Q: What does DFT-r2SCAN give for a random solid solution of Sc3.75Zr1.25Sn3 (P6_3/mcm)?
A: The ΔE_mix is 13.3 meV atom⁻¹, the regular-solution interaction parameter is 0.114 eV per shared site, the crystallographic density Dx is 5.72 g/cm^3 and the volume expansion relative to Vegard's rule is -0.3 %.

Task: estimate the DFT-r2SCAN result for a random alloy of La2MgRh0.25Ti0.75O6 (P21/c).
Answer: atomic volume 12.2 Å^3/atom